DFT results

| crystal | space group | theory | magnetic moment per atom [μ_B/atom] |
|---|---|---|---|
| intermetallic CrMn<sub>3</sub> | P4/mmm | r²SCAN | 0.11 |
| Tl4Ce3ScS8 | R-3m | r²SCAN+rVV10 | 0.19 |
| CuPd2F6 | C2/c | r²SCAN+U+rVV10 | 0.00 |
| HfVAl | Cmcm | r²SCAN | 0.00 |
| CuZn2WO6 | P1 | r²SCAN | 0.00 |
| thallium magnesium manganese oxide Tl<sub>2</sub>MgMnO<sub>6</sub> | R3 | r²SCAN | 0.00 |
| intermetallic V<sub>4</sub>Mn<sub>3</sub>Rh | P4/mmm | r²SCAN | 0.04 |
| rubidium copper vanadium telluride RbCuVTe<sub>3</sub> | P2<sub>1</sub>/m | r²SCAN+rVV10 | 0.00 |
| molybdenum manganese silicide Mo<sub>5</sub>Mn<sub>5</sub>Si<sub>6</sub> | Amm2 | r²SCAN | 0.82 |
| Cr<sub>5</sub>Ge<sub>3</sub>C | P6<sub>3</sub>/mcm | r²SCAN | 1.00 |
| Ti<sub>8</sub>PdSi<sub>2</sub>Bi<sub>4</sub> | I-42m | r²SCAN | 0.00 |
| intermetallic Ni<sub>2</sub>Pt<sub>6</sub>Al | C2/m | r²SCAN | 0.29 |
| intermetallic CrPd<sub>2</sub>Au<sub>6</sub> | C2/m | r²SCAN | 0.00 |
| BaPdSbO₆ | #149 | r²SCAN | 0.11 |
| intermetallic Ti<sub>4</sub>Fe<sub>3</sub>Ir | P4/mmm | r²SCAN | 0.12 |
| PuHCl4 | P-1 | r²SCAN+rVV10 | 0.83 |